Computed values

According to PBE+D3(BJ), HfSeTe (P3m1) (-3% uniaxial strain along [1-100]) has a mean transverse strain of 0.578 %.
According to DFT (PBEsol), Nb2Si3C5 (R3m, rhombohedral) (uniaxial strain ∥ [0001]: -1%) has a mean transverse strain of 0.228 %.
At the DFT (PBEsol) level, K2NiF4-type potassium tetrafluoromanganate(II) (uniaxial strain ∥ [110]: -1.5%) shows a mean transverse strain of 0.517 %.
At the DFT (PBEsol) level, tetragonal Ba-122 (uniaxial strain ∥ [001]: -0.8%) shows a mean transverse strain of 0.239 %.
According to DFT (PBE), ordered Ga0.5Al0.5N (P3m1, trigonal) (uniaxial strain ∥ [0001]: +1.5%) has a mean transverse strain of -0.261 %.
According to DFT (PBEsol), wurtzite gallium(III) phosphide (uniaxial strain ∥ [11-20]: -0.5%) has a mean transverse strain of 0.107 %.
At the DFT (PBE) level, GeSi2N4 (R3m) (+1.5% uniaxial strain along [0001]) shows a mean transverse strain of -0.152 %.
At the r2SCAN meta-GGA level, Ba2TiSnO6 (P4/mmm, tetragonal) (uniaxial strain ∥ [110]: +1.5%) shows a mean transverse strain of -0.329 %.
According to DFT (PBE), CuPt-ordered GaP0.5As0.5 (uniaxial strain ∥ [0001]: +3%) has a mean transverse strain of -0.463 %.
According to DFT (PBE), Co2Pd (P-3m1, trigonal) (uniaxial strain ∥ [0001]: -1.5%) has a mean transverse strain of 0.386 %.
At the DFT (PBE) level, ordered Mg0.5Zn0.5 (P63/mmc, hexagonal) (uniaxial strain ∥ [0001]: +1.2%) shows a mean transverse strain of -0.350 %.
At the DFT (PBEsol) level, ScTiC2 (R-3m, rhombohedral) (uniaxial strain ∥ [0001]: -1%) shows a mean transverse strain of 0.306 %.
According to DFT (PBE), MgCdZn2O4 (P3m1, trigonal) (uniaxial strain ∥ [11-20]: -1%) has a mean transverse strain of 0.335 %.
At the DFT (PBE) level, NaMn2InTe4 (I-42m, tetragonal) (uniaxial strain ∥ [110]: +1.5%) shows a mean transverse strain of -0.582 %.
At the rev-vdW-DF2 level, Ge2Sc2Te5 (P-3m1, trigonal) (uniaxial strain ∥ [0001]: +0.75%) shows a mean transverse strain of -0.133 %.
At the r2SCAN meta-GGA level, Ti2Ru4PtAl3 (R3m) (-1.5% uniaxial strain along [0001]) shows a mean transverse strain of 0.424 %.
At the r2SCAN meta-GGA level, Zr3TaAl2C2 (P3m1, trigonal) (uniaxial strain ∥ [0001]: -0.75%) shows a mean transverse strain of 0.202 %.
According to DFT-LDA, ordered W0.25Mo0.75N (P-3m1, trigonal) (uniaxial strain ∥ [1-100]: -1%) has a mean transverse strain of 0.262 %.
According to DFT (PBEsol), In2GaAlO6 (R3, rhombohedral) (uniaxial strain ∥ [0001]: -1%) has a mean transverse strain of 0.199 %.
According to DFT (PBEsol), δ1-molybdenum mononitride (uniaxial strain ∥ [1-100]: +1%) has a mean transverse strain of -0.216 %.
According to DFT (PBEsol), Li2NbBiO6 (R-3) (+3% uniaxial strain along [0001]) has a mean transverse strain of -0.918 %.
According to DFT (PBEsol), NbCo2Pt (P4/mmm, tetragonal) (uniaxial strain ∥ [110]: +2%) has a mean transverse strain of -0.564 %.
According to DFT (PBE), CuS (P42/mmc) (+1% uniaxial strain along [110]) has a mean transverse strain of -0.471 %.
According to DFT (PBE), ordered Hf0.5Zr0.5N (P4/mmm, tetragonal) (uniaxial strain ∥ [110]: -1.5%) has a mean transverse strain of 0.269 %.